Computed values

GaIn3Te4 (P3m1, no. 156), biaxially strained by -3% in the (0001) plane, cell otherwise fixed by r²SCAN+D3(BJ) → harmonic average of the effective mass of holes over crystal directions 0.235 m_e, strain-induced change in total energy 16.64 meV atom⁻¹, direction-averaged in-plane stress σip (positive for tension) -2.701 GPa